Computed values

Ni₂CuAl₃ (P4/mmm, #123), (001) facet, top layer a half-occupied layer of Cu, then Al / DFT-r2SCAN / isotropic part of the surface stress tensor (positive for tension): 2.8 N/m
EuTl₃ (Pm3̄m, #221), (111) facet, top layer EuTl₃, then EuTl₃ / DFT-r2SCAN / isotropic part of the surface stress tensor (positive for tension): 0.6 N/m
NaCl-type SnAs, (100) facet, top layer SnAs, then SnAs / DFT-r2SCAN / isotropic part of the surface stress tensor (positive for tension): 0.5 N/m
PtNb₈S₂₀ (C2/m, #12), (101) facet, top layer S, then 3 S / r2SCAN+rVV10 / isotropic part of the surface stress tensor (positive for tension): 0.2 N/m
MnGaAl (P4₂/mmc, #131), (100) facet, top layer a half-occupied layer of GaAl, then Mn₂GaAl / DFT-r2SCAN / isotropic part of the surface stress tensor (positive for tension): -0.5 N/m
Tm₂Au₂In (P4/mbm, #127), (100) facet, top layer a half-occupied layer of In, then Au / DFT-r2SCAN / isotropic part of the surface stress tensor (positive for tension): 2.0 N/m
trigonal V₆C₅, (0001) facet, top layer a half-occupied layer of C, then 3 V / DFT-r2SCAN / isotropic part of the surface stress tensor (positive for tension): 1.4 N/m
Ca₅Ga₂Sb₆ (Pbam, #55), (100) facet, top layer Ca (out of CaGa), then Ga (out of CaGa) and Sb / r2SCAN+rVV10 / isotropic part of the surface stress tensor (positive for tension): 0.1 N/m